the lithium bromide (100)/AgYTe2(100) interface was studied in r2SCAN+rVV10, where its work of separation (WoS) equals 0.154 J m-2, its minimum atom–atom distance between film and substrate equals 3.23 Å and its dipole potential step across the interface equals 0.178 eV.
the sodium bromide (110)/AlInN2(100) [wurtzite (11-20)] interface was studied in r2SCAN+rVV10, where its work of separation (WoS) equals 0.763 J m-2, its minimum atom–atom distance between film and substrate equals 2.31 Å and its dipole potential step across the interface equals -1.59 eV.
the tetragonal barium titanate (100)/tricalcium tungstate (001) interface was studied in r2SCAN+rVV10, where its work of separation (WoS) equals 2.96 J m-2, its minimum atom–atom distance between film and substrate equals 1.82 Å and its dipole potential step across the interface equals 1.81 eV.
Within r2SCAN+rVV10, Fm-3m NaBr(110) on I23 Bi12SiO20(110) is found to have a work of separation (WoS) of 0.462 J m-2, a minimum atom–atom distance between film and substrate of 2.26 Å and a dipole potential step across the interface of 0.641 eV.
Within r2SCAN+rVV10, the silver(110)/lutetium oxide (110) interface (remark: this method failed a lab check: work of separation) is found to have a work of separation (WoS) of 1.04 J m-2.
Fm-3m SrO(100) on Pnma GeSe(100), fit 2 was studied in r2SCAN+rVV10, where its work of separation (WoS) equals 0.683 J m-2, its minimum atom–atom distance between film and substrate equals 1.86 Å and its dipole potential step across the interface equals -1.95 eV.
the gallium arsenide (111)B/trigonal praseodymium(III) oxide (0001) interface was studied in r2SCAN+rVV10, where its work of separation (WoS) equals 0.961 J m-2, its minimum atom–atom distance between film and substrate equals 1.83 Å and its dipole potential step across the interface equals 0.901 eV.
the zirconium monosilicide (001)/aluminum nitride (10-10) interface was studied in r2SCAN+rVV10 (remark: this method failed a lab check: work of separation), where its work of separation (WoS) equals 2.79 J m-2.
the rubidium hexachloroplatinate (110)/cesium hexachloroplatinate (110) interface, fit 2 was studied in r2SCAN+rVV10, where its work of separation (WoS) equals 0.449 J m-2, its minimum atom–atom distance between film and substrate equals 3.49 Å and its dipole potential step across the interface equals 0.133 eV.
Within r2SCAN+rVV10, P42/mnm TiO2(100) on P63/m Si3N4(10-10), fit 2 is found to have a work of separation (WoS) of 1.54 J m-2, a minimum atom–atom distance between film and substrate of 1.68 Å and a dipole potential step across the interface of -1.47 eV.
Within r2SCAN+rVV10, the hexagonal lanthanum(0001)/zinc fluoride (100) interface (remark: this method failed a lab check: work of separation) is found to have a work of separation (WoS) of 2.69 J m-2.
Within r2SCAN+rVV10, the antimony(0001)/magnesium bromide (0001) interface (remark: this method failed a lab check: work of separation) is found to have a work of separation (WoS) of 0.172 J m-2.